Simulation summary

At the r2SCAN level, interstitial H in monoclinic HfO2 (P2_1/c) (charge state +1) shows a net Bader charge of one oxygen atom located 1.0 Å from the centre of the defect of -1.34 e, a net Bader charge of one oxygen atom located 1.9 Å from the centre of the defect of -1.31 e, a net Bader charge of one oxygen atom located 2.3 Å from the centre of the defect of -1.36 e, a net Bader charge of one hafnium atom located 2.3 Å from the centre of the defect of 2.64 e, a net Bader charge of one oxygen atom located 2.5 Å from the centre of the defect of -1.36 e and a net Bader charge of one hafnium atom located 2.6 Å from the centre of the defect of 2.65 e.
According to r²SCAN on r²SCAN+rVV10 geometries, an O atom (bonded to C, and to Al of the surface) of intact adsorbed HCOOH on bare α-Al2O3(0001) (coverage 0.73 per nm²) (remark: at best metastable, as a reacted form is lower) has a net Bader charge of the oxygen atom in the ground state of -1.29 e.
According to r²SCAN on r²SCAN+rVV10 geometries, a surface O atom (bonded to Si, and to Hf of the adsorbate; level with the adsorbate-free surface's top heavy atom; one of 2 alike) beside the adsorbed product of the step O-H* + O-HfCl3* → (O)2HfCl2* + HCl (earlier: HfCl4 binds at O-H and loses Cl as HCl) on α-cristobalite SiO2(101) surface with 4.9 single silanol groups per nm² (at a coverage of 0.61/nm²) (remark: the product may have lower forms) has a net Bader charge of the oxygen atom in the ground state of -1.42 e, a Bader charge of O with the core hole (hole charge included) of -0.81 e and a range of initial-state O 1s core-level shifts among like atoms (max − min) of 0.05 eV.
At the r2SCAN level, an O atom (bonded to 3 Al at 1.75 to 1.97 Å; 5.5 Å into the amorphous Al2O3 from the electrode's outer plane) in a stack of amorphous Al2O3 sandwiched between TiN(001) electrodes with 5.2 additional O atoms/nm² (remark: one small model of the interface; the stack has a lower, rebuilt form) shows a ground-state net Bader charge on the oxygen atom of -1.73 e and a change in the atom's electron count on creating its core hole, for bands within about 1 eV of the Fermi level of 0.00.
At the r²SCAN on r²SCAN+rVV10 geometries level, a surface O atom (bonded to 3 Zr, and to Cl of the adsorbate; 0.8 Å below the adsorbate-free surface's top heavy atom) beside reacted ClF3 (split into ClF (on O) and 2 × F (on Zr)) on hydroxylated (-111) face of monoclinic-phase ZrO2 bearing 4.5 bridging OH groups per square nanometer (at a coverage of 0.75/nm²) (remark: other products may be lower) shows a net Bader charge of the oxygen atom in the ground state of -1.03 e and a Bader charge of O with the core hole (hole charge included) of -0.67 e.
At the r²SCAN on r²SCAN+rVV10 geometries level, a surface O atom (bonded to H and Si, and to Al of the adsorbate; level with the adsorbate-free surface's top heavy atom; one of 3 alike) beside intact adsorbed AlCl3 on OH/4H-SiC(0001) (1 OH on every top-layer Si) (at a coverage of 1.02/nm²) (remark: an idealized termination) shows a net Bader charge of the oxygen atom in the ground state of -1.55 e and a Bader charge of O with the core hole (hole charge included) of -1.01 e.
At the r2SCAN level, an O atom (bonded to 3 Hf at 2.06 to 2.15 Å; 3.6 Å from the defect's centre; 4.5 Å into the amorphous HfO2 from the electrode's outer plane) at Ti on Hf's site (2.1 Å into the amorphous HfO2 from the electrode's outer plane) in a stack of a-HfO2/a-SiO2 between TiN(001) electrodes with 1.7 extra O atoms per nm² (remark: one small model of the interface; includes a wider rearrangement of the stack) shows a ground-state net Bader charge on the oxygen atom of -1.34 e and a change in the atom's electron count on creating its core hole, for bands within about 1 eV of the Fermi level of 0.00.
According to r2SCAN, interstitial O in Pt (Fm-3m) (lowest-energy site, O coordinated by 4 Pt) (remark: run without spin, though r2SCAN would give the crystal moments) has a net Bader charge of oxygen of -0.77 e and a volume of the O atom's Bader basin of 7.4 Å³.
According to r2SCAN, a vacancy of O next to a vacancy of O in Cu2O (Pn-3m) (charge 0, atom: O with 4 Cu at 1.86 to 1.96 Å, 3.4 Å from the defect) (remark: the vacancy's electrons may be shared out unevenly) has a net Bader charge on O in the ground state of -1.11 e and a Bader charge difference Δq of O (defective minus pristine crystal) of -0.01 e.
At the r²SCAN on r²SCAN+rVV10 geometries level, a surface O atom (bonded to 4 Mg, and to Si of the adsorbate; 0.3 Å above the adsorbate-free surface's top heavy atom) beside reacted trisilylamine (rearranged) on bare MgO(100) surface (at a coverage of 0.71/nm²) (remark: other products may be lower) shows a net Bader charge of the oxygen atom in the ground state of -1.69 e and a Bader charge of O with the core hole (hole charge included) of -0.98 e.
At the r²SCAN on r²SCAN+rVV10 geometries level, an O atom (in C5H8O2; bonded to H and C; donating an H bond to O) of reacted acetylacetone (enol) (inserted into a surface Ge-Si bond) on OH/H-terminated Si0.5Ge0.5(100) (OH on Si and H on Ge of each dimer, alternating sides along the row) (at a coverage of 0.82/nm²) (remark: one random arrangement of the alloy; other products may be lower) shows a net Bader charge of the oxygen atom in the ground state of -1.24 e, a Bader charge of O with the core hole (hole charge included) of -0.74 e and a Bader electrons gained by the adsorbate upon core-hole creation (overestimates the charge transfer) of 0.22.
At the r2SCAN level, a Hf-site vacancy adjacent to interstitial H in ordered Hf0.5Zr0.5O2 (Pc) (polar orthorhombic phase, Hf and Zr in alternate (001) planes, charge -1, atom: O with 1 O at 1.48 Å, 1 Hf at 2.13 Å and 2 Zr at 2.26 to 2.76 Å, 2.1 Å from the defect) shows a net Bader charge on O in the ground state of -0.77 e and a Bader charge difference Δq of O (defective minus pristine crystal) of 0.55 e.
According to r²SCAN on r²SCAN+rVV10 geometries, an O atom (in C4H8O; bonded to C, and to Si of the surface) of reacted butanal (inserted into a surface Si-N bond) on amorphous Si3N4 slab terminated by NH2 (4.3 nm⁻²) and NH (4.3 nm⁻²) (at a coverage of 0.86/nm²) (remark: one small patch, and a learned potential made the glass; the surface is metastable, as it has a lower form; other products may be lower) has a net Bader charge of the oxygen atom in the ground state of -1.41 e, a Bader charge of O with the core hole (hole charge included) of -0.82 e and a Bader electrons gained by the adsorbate upon core-hole creation (overestimates the charge transfer) of 0.32.
According to r²SCAN on r²SCAN+rVV10 geometries, a surface O atom (bonded to H and 2 Zn, and to Al of the adsorbate; donating an H bond to O; 1.3 Å below the adsorbate-free surface's top heavy atom) beside reacted AlEt3 (split into C4H10Al (on O) and C2H5 (on Ga)) on amorphous InGaZnO4 surface with OH at an areal density of 6.9 nm⁻² (at a coverage of 0.86/nm²) (remark: one small patch, and a learned potential made the glass; the surface is metastable, as it has a lower form; other products may be lower) has a net Bader charge of the oxygen atom in the ground state of -1.43 e and a Bader charge of O with the core hole (hole charge included) of -0.89 e.
At the r2SCAN level, an O atom (bonded to 4 Al at 1.77 to 2.22 Å; 5.4 Å into the amorphous Al2O3 from the electrode's outer plane) in a stack of amorphous Al2O3 sandwiched between W(110) electrodes with 6.2 additional O atoms/nm² (remark: one small model of the interface; the stack has a lower, rebuilt form) shows a ground-state net Bader charge on the oxygen atom of -1.72 e and a change in the atom's electron count on creating its core hole, for bands within about 1 eV of the Fermi level of 0.00.
According to r²SCAN on r²SCAN+rVV10 geometries, an O atom (bonded to Mo) of intact adsorbed MoO2Cl2 on F-terminated Si(100)-(2×1) (one F per dimer atom) (at a coverage of 0.85/nm²) (remark: a bond of the surface opens) has a net Bader charge of the oxygen atom in the ground state of -0.71 e.